Simulation summary

formula  space group  case  theory  remark  result  measured
ordered TlI₀.₅Cl₀.₅  Amm2  -  HSE06  -  calculated E_g 2.28 eV  -
GaIn₃N₇Sc₃  R3m  -1% equibiaxial strain in (0001)  r2SCAN  -  lattice strain perpendicular to the (0001) planes 0.467 %  -
Mo₃S₄SeTe  Cm  at a pressure of 6 GPa  r²SCAN+D3(BJ)  -  volume per atom 17.9 Å³/atom  -
ordered CaCuAs₀.₅Sb₀.₅  P-6m2  +1.2% equibiaxial strain in (10-10)  PBEsol  without LO-TO splitting  highest-frequency Γ mode without LO–TO splitting 239 cm⁻¹  -
GeIn₄S₃  I4/mmm  -1% uniaxial strain parallel to [100]  HSE12  -  volume per atom 21.9 Å³/atom  -
Zr3FeRh2  P4/mmm  -  WC  -  magnetization M 0.12 Bohr magnetons per atom  -
LaPdZnSi2  I-4m2  on the lattice of LaPdZnGe2  HSE06  -  lowest zone-center optical phonon frequency (negative if imaginary) 80.24 cm⁻¹  -
MoPt3  Pmmn  +1.6% biaxial strain in the (100) plane  MEAM (force field)  without LO-TO splitting  highest-frequency Γ mode without LO–TO splitting 233 cm⁻¹  -
β-MoO3  P21/c  -  HSE06  -  highest phonon frequency at q = 0 for the cell used in the calculation 1074 cm⁻¹  -
Al₂C₂Sr  P-3m1  -  r2SCAN  without LO-TO splitting  highest-frequency Γ mode without LO–TO splitting 581 cm⁻¹  -
L12 Pd₃Pt  -  -  HSE12s  -  volume per atom 14.9 Å³/atom  -
LaYRu2Co2B4  C222  +0.75% uniaxial strain along [100]  r2SCAN  without LO-TO splitting  highest-frequency Γ mode without LO–TO splitting 727 cm⁻¹  -
Nb₃S₅Se  R3  -  r2SCAN  -  D(E) averaged from about 0.2 eV below to about 0.2 eV above E_F 0.603 states/eV per atom  -
PdTe2  P-3m1  -  r²SCAN+D3(BJ)  -  crystallographic density D_x 8.238 g/cc; average nearest-neighbor distance ⟨d_NN⟩ 2.710 Å; lattice parameter a 4.048 Å; lattice constant c 5.137 Å; Te-site bond length averaged over the 3 nearest neighbours 2.710 Å  density = 8.29 g/cm³ (CdI2 type, polycrystal), a = 4.036, c = 5.13 Å (CdI2 type, polycrystal)
ISeY  Pmmn  -1% equibiaxial strain in (001)  MACE-MPA-0+D3(BJ) (machine-learned potential)  without LO-TO splitting  highest-frequency Γ mode without LO–TO splitting 208 cm⁻¹  -
Co4Ni  Immm  -  PET-OMat-S (machine-learned potential)  -  lowest zone-center optical phonon frequency (negative if imaginary) 114.9 cm⁻¹  -